DFT results

Cl absorbed interstitially just under the Al-terminated NiAl(100) surface, 1.5 Cl nm⁻², minimum-energy site for 2.15 Å ≤ depth ≤ 4.3 Å; r2SCAN+rVV10 on rescaled rev-vdW-DF2 geometries (remark: the same calculation in rev-vdW-DF2 missed its lab check on pure metals; a host atom moved far off its site; metastable, as a structure with a displaced host atom lies over 1 eV lower); E − E(Cl on surface): 8.17 eV